| Compound | System | Method | Result |
|---|---|---|---|
| antipolar o-ZrO2 (Pbca) doped with 6.25 cat.% La and with Cl on 3.12% of the anion sites | zero pressure, one Zr30La2O62Cl2 SQS | r²SCAN+rVV10 | average QTAIM atomic charge of La 2.16 e; average QTAIM atomic charge of Zr 2.67 e; average QTAIM atomic charge of O -1.34 e; average QTAIM atomic charge of Cl -0.70 e |
| vacancy-compensated antipolar Pbca-ZrO2 (3.12 cation% La, 3.12 cation% Sc, 1.56% of O sites vacant) | zero pressure, one Zr30LaScO63 SQS | r²SCAN+rVV10 | average QTAIM atomic charge of La 2.12 e; average QTAIM atomic charge of Zr 2.69 e; average QTAIM atomic charge of Sc 2.14 e; average QTAIM atomic charge of O -1.35 e |